Calculated properties

formula, space group, system, lab value, functional, remark, result
PbO (lead monoxide), P4/nmm, "ultrathin sheet, 4 ML", -, r2SCAN+rVV10, -, energy of cleavage 0.39 J/m^2
CdZnTe2 (11-20), P3m1, 4.4 Å thick film, -, r2SCAN, -, surface formation energy 0.21 J/m^2
δ3-molybdenum mononitride, -, "neutral V_N center (site 1 of 2), 32-atom simulation cell, N-rich chemical potentials", -, PBEsol, -, energy of formation 1.91 eV
BaSe2 (barium diselenide), C2/c, "(010)-oriented surface, 4.8 Å thick film", -, r2SCAN, -, surface formation energy 0.45 J/m^2
GeSb2Se2Te2, R3m, -, -, rev-vdW-DF2, doubtful: the gap is so narrow that the bands may be inverted, CBM effective mass 0.13 m_0
Al2O3 (aluminium oxide), R-3, "(11-20)-oriented surface, 4.8 Å thick film", Al2O3 (amorphous): electron affinity 3 eV, PBEsol, -, electron affinity 3.50 eV
HfNb5N6, P-6m2, "C_N center (site 2 of 3), 16.7% C-doped", -, PBEsol, -, length of lattice vector a 3.000 angstrom; lattice parameter c 16.42 angstrom; mean dopant–neighbour distance over the 6 closest atoms 2.187 angstrom; lattice volume change on a per-atom basis 1.060 %
TaMoS2Se2, P3m1, "P_S center (next to 3 Mo), -1.5% biaxial strain in the (0001) plane, 1/8 doping", -, PBE+D3(BJ), -, substitutional energy 1.77 eV